TiZrNb2Si2 [I4mm] by r2SCAN meta-GGA (remark: without LO-TO splitting) -> top zone-centre optical mode 390 cm-1
PSeCl [P3m1] by PBEsol+D3 (remark: without LO-TO splitting) -> top zone-centre optical mode 398 cm-1
Al6SbAs5 [Cm], on the lattice of Ga6SbAs5 by DFT (PBEsol) (remark: without LO-TO splitting) -> top zone-centre optical mode 410 cm-1
Sn2In2STe4 [P-3m1] by r2SCAN+rVV10 (remark: without LO-TO splitting) -> top zone-centre optical mode 189 cm-1
SnHgSe2 [R3m] by PET-MAD-S 1.6 (machine-learned potential) (remark: without LO-TO splitting) -> top zone-centre optical mode 150 cm-1
AlB4N5 [R3m], under biaxial strain of -1% in the (0001) plane by DFT (PBEsol) (remark: without LO-TO splitting) -> top zone-centre optical mode 1252 cm-1
PbSi3Ge4 [P3m1] by r2SCAN meta-GGA (remark: without LO-TO splitting) -> top zone-centre optical mode 446 cm-1
KNaCd2Bi2 [P4mm] by r2SCAN meta-GGA (remark: without LO-TO splitting) -> top zone-centre optical mode 135 cm-1
ScPt2Ni [P4/mmm] by optPBE-vdW (remark: without LO-TO splitting) -> top zone-centre optical mode 246 cm-1
In5PAs2Sb2 [R3m] by r2SCAN meta-GGA (remark: without LO-TO splitting) -> top zone-centre optical mode 304 cm-1
MgPbS2 [P63mc] by r2SCAN+rVV10 (remark: without LO-TO splitting) -> top zone-centre optical mode 401 cm-1
K2CaZrS4 [P2/m] by Hartree-Fock (remark: without LO-TO splitting) -> top zone-centre optical mode 321 cm-1
CoPdAgIn [Pmmm] by MACE-MPA-0 (machine-learned potential) (remark: without LO-TO splitting) -> top zone-centre optical mode 175 cm-1
MoCu6Zn [P4/mmm] by MACE-MPA-0 (machine-learned potential) (remark: without LO-TO splitting) -> top zone-centre optical mode 220 cm-1
ScInS2 [P63/mmc], under biaxial strain of -1.5% in the (0001) plane by HSE06 hybrid DFT (remark: without LO-TO splitting) -> top zone-centre optical mode 389 cm-1
Ga4AsPSb2 [I-4], uniaxially strained by +1% along [100] by PET-OMAD-S (machine-learned potential) (remark: without LO-TO splitting) -> top zone-centre optical mode 336 cm-1
BeZnI3Br [P1] by MACE-MPA-0+D3(BJ) (machine-learned potential) (remark: without LO-TO splitting) -> top zone-centre optical mode 458 cm-1
Cr7Ge [Pm-3], under biaxial strain of -1% in the (001) plane by r2SCAN meta-GGA (remark: without LO-TO splitting) -> top zone-centre optical mode 343 cm-1
Cd3ZnSe3Te [Cm], at 3 GPa by Stillinger-Weber (force field) (remark: without LO-TO splitting) -> top zone-centre optical mode 311 cm-1
RhGaS [Pmn21] by HSE06 hybrid DFT (remark: without LO-TO splitting) -> top zone-centre optical mode 422 cm-1
Ag2ScPd2 [C2/m] by DFT (PBEsol) (remark: without LO-TO splitting) -> top zone-centre optical mode 226 cm-1
PdRuF6 [R-3], under biaxial strain of -1% in the (0001) plane by r2SCAN meta-GGA (remark: without LO-TO splitting) -> top zone-centre optical mode 580 cm-1
SrZn2TeO6 [R-3] by MACE-MPA-0+D3(BJ) (machine-learned potential) (remark: without LO-TO splitting) -> top zone-centre optical mode 651 cm-1
LiAlI4 [I-4], -0.5% biaxial strain in the (100) plane by HSE06 hybrid DFT (remark: without LO-TO splitting) -> top zone-centre optical mode 341 cm-1